Computed values

Compound & Case & Theory & Remark & 0 K thermochemical limit for the reaction [eV] \\
\hline
process TaCl₃I(g) + e⁻ → TaCl₂I(g) + Cl⁺(g) + 2e⁻ & - & CCSD(T)//ωB97X-D3(BJ) & not checked against measurements; a ground state's spin is unsure & 17.29 \\
gas-phase dissociative ionization e⁻ + GeEt2Cl2 → GeEtCl2⁺ + C2H5 + 2 e⁻ & - & r2SCAN-D4//ωB97X-D3(BJ) & not checked against measurements & 10.49 \\
gas-phase dissociative electron attachment e⁻ + ZrCpH2 → ZrH2⁻ + Cp & - & B2GP-PLYP-D3(BJ)//ωB97X-D3(BJ) & not checked against measurements; spin-contaminated & 4.28 \\
dissociative electron capture by gaseous PF₃ to give PF₂⁻ and atomic fluorine & - & ωB97M-V//ωB97X-D3(BJ) & not checked against measurements & 4.89 \\
electron-impact dissociative attachment of WFCl₂ gas forming WCl₂ and F⁻ & - & B2GP-PLYP-D3(BJ)//ωB97X-D3(BJ) & not checked against measurements; a ground state's spin is unsure & 2.40 \\
electron-impact dissociative attachment of ReO₃(OH) gas forming ReO₂(OH) and O⁻ & - & CCSD(T)//ωB97X-D3(BJ) & not checked against measurements; some of this molecule's thresholds have a large triples correction & 4.45 \\
gas-phase dissociative ionization e⁻ + SnMe2Br → SnMe2⁺ + Br + 2 e⁻ & - & ωB97M-V//ωB97X-D3(BJ) & not checked against measurements & 10.04 \\
process IrF₃Cl(g) + e⁻ → IrF₃(g) + Cl⁺(g) + 2e⁻ & - & PBE0-D3(BJ)//ωB97X-D3(BJ) & not checked against measurements & 15.99 \\
gas-phase dissociative ionization e⁻ + Mo(NCMe)2 → Mo(NCMe) + MeCN⁺ + 2 e⁻ & NCMe: acetonitrile & PBE0-D3(BJ)//ωB97X-D3(BJ) & not checked against measurements & 12.01 \\
dissociative electron attachment to gas-phase CH₂FCHF₂ producing CHF₂⁻ and CH₂F & parent molecule: 1,1,2-trifluoroethane & r2SCAN-D4//ωB97X-D3(BJ) & not checked against measurements & 3.16 \\
gas-phase dissociative ionization e⁻ + Pd(PMe3) → Pd⁺ + PMe3 + 2 e⁻ & - & ωB97M-V//ωB97X-D3(BJ) & not checked against measurements; unsure, as CCSD(T) disagrees & 10.01 \\
gas-phase dissociative electron attachment e⁻ + InMe2(NH3) → InMe(NH3)⁻ (as loosely held pieces) + CH3 & - & r2SCAN-D4//ωB97X-D3(BJ) & not checked against measurements & 1.13 \\
the gas-phase dissociative electron attachment e⁻ + Al(SiH3)3 → Al(SiH3)2⁻ + SiH3 & - & B2GP-PLYP-D3(BJ)//ωB97X-D3(BJ) & not checked against measurements & 1.09 \\
gas-phase dissociative electron attachment e⁻ + PCl2(SMe) → PCl2⁻ + SMe & - & PBE0-D3(BJ)//ωB97X-D3(BJ) & not checked against measurements & 1.14 \\
reaction V(NH₂)₄(g) + e⁻ → V(NH₂)₃⁺(g) + NH₂(g) + 2e⁻ & - & ωB97M-V//ωB97X-D3(BJ) & not checked against measurements & 10.20 \\
dissociative ionization of gas-phase BHCl by electron impact to give BCl⁺ + H + 2e⁻ & - & r2SCAN-D4//ωB97X-D3(BJ) & not checked against measurements & 12.56 \\